| crystal | symmetry | case | theory | computed bandgap [eV] |
|---|---|---|---|---|
| ZrHf2SiO8 | I-42m | cell parameters taken from Hf2ZrGeO8 | HSE06 | 5.81 |